Crystal & System & Functional & Remark & ¹¹⁹Sn isotropic hyperfine parameter [MHz] & Anisotropic ¹¹⁹Sn hyperfine coupling constant b (A∥ = a + 2b) [MHz] \\
\hline
rutile SnO$_{2}$ & $\mathrm{Pd_{Sn}}$, charge -1, spin 1/2, about C2h symmetry, nucleus: Sn with 6 O at 2.05 to 2.08 Å, 3.69 Å from the atom with the most spin, mean of 4 alike & DD-PBE0 on HSE06 geometries & the isotropic part lacks core polarization & -32.1 & -1.31 \\